GGA-PBEsol run on AgAl₂AsTe₂ (I4̄m2) finished: bulk modulus K = 57 GPa
GGA-PBEsol run on Ti₄VIr₃ (I4/mmm) finished: bulk modulus K = 228 GPa
GGA-PBEsol run on YHfGe (P4/nmm) finished: bulk modulus K = 92 GPa
GGA-PBEsol run on Mg₂Hg₄SeS₅ (Cm) finished: bulk modulus K = 57 GPa